Crystal & Symmetry & System & Functional & Remark & Result \\
\hline
RuSi2 & Cmce & interstitial F & r²SCAN & - & binding energy (BE) of one additional F atom -0.50 eV; change in total magnetic moment of the cell on adding one F atom 1 μB \\
SiO2 & C2/m & interstitial F & r²SCAN & with the framework broken & binding energy (BE) of one additional F atom 0.24 eV \\
Hf3Ge2 & P4/mbm & interstitial F & r²SCAN & - & binding energy (BE) of one additional F atom 3.56 eV; lattice volume expansion due to a single fluorine interstitial 6.3 Å3; change in total magnetic moment of the cell on adding one F atom 0.00 μB \\
MoNiP2 & P63/mmc & interstitial F & r²SCAN & - & binding energy (BE) of one additional F atom -0.49 eV; lattice volume expansion due to a single fluorine interstitial 10.0 Å3; change in total magnetic moment of the cell on adding one F atom 0.00 μB \\
Hf$_4$AuC$_2$N & R$\bar{3}$m, rhombohedral & $\mathrm{F_{i}}$ center & r²SCAN & - & binding energy (BE) of one additional F atom 2.64 eV; lattice volume expansion due to a single fluorine interstitial 8.4 Å3; change in total magnetic moment of the cell on adding one F atom 0.00 μB \\
InSnSb (indium tin antimonide) & P3m1, trigonal & $\mathrm{F_{i}}$ center & r²SCAN+rVV10 & - & binding energy (BE) of one additional F atom 2.81 eV; lattice volume expansion due to a single fluorine interstitial 17.0 Å3; change in total magnetic moment of the cell on adding one F atom 0.00 μB \\
PrMg5 & P6/mmm & interstitial F & r²SCAN & 4f moments left out & binding energy (BE) of one additional F atom 4.55 eV; lattice volume expansion due to a single fluorine interstitial 9.1 Å3; change in total magnetic moment of the cell on adding one F atom 0.00 μB \\
Li$_5$As$_4$ (lithium arsenide) & C2/m, monoclinic & $\mathrm{F_{i}}$ center & PBEsol & - & binding energy (BE) of one additional F atom 3.83 eV; lattice volume expansion due to a single fluorine interstitial 12.0 Å3; change in total magnetic moment of the cell on adding one F atom 0.00 μB \\
Al$_8$Ge (aluminum germanide) & I4/mmm, tetragonal & $\mathrm{F_{i}}$ center & revTPSS & - & binding energy (BE) of one additional F atom 2.23 eV; lattice volume expansion due to a single fluorine interstitial 15.7 Å3; change in total magnetic moment of the cell on adding one F atom 0.00 μB \\
Ba$_2$Nb$_5$O$_9$ (barium niobium oxide) & P4/mmm, tetragonal & $\mathrm{F_{i}}$ center & r²SCAN & - & binding energy (BE) of one additional F atom 2.06 eV; lattice volume expansion due to a single fluorine interstitial 6.9 Å3; change in total magnetic moment of the cell on adding one F atom 0.32 μB \\
Sc5SbTe5 & C2/m & interstitial F & r²SCAN+rVV10 & - & binding energy (BE) of one additional F atom 3.28 eV; lattice volume expansion due to a single fluorine interstitial 14.0 Å3; change in total magnetic moment of the cell on adding one F atom 0.00 μB \\
Sc$_4$HfN$_4$ (scandium hafnium nitride) & R$\bar{3}$m, rhombohedral & $\mathrm{F_{i}}$ center & r²SCAN & - & binding energy (BE) of one additional F atom 5.37 eV; lattice volume expansion due to a single fluorine interstitial -0.9 Å3; change in total magnetic moment of the cell on adding one F atom 0.00 μB \\